Within DFT-r2SCAN, Ba2Cu3S5 (Cmmm) ((001) in-plane biaxial strain of +1%) is found to have a density of states within about 0.2 eV of the Fermi level of 0.330 states/eV per atom, an energy relative to the unstrained cell of 2.393 meV/atom and a mean in-plane stress, positive in tension of 1.576 GPa.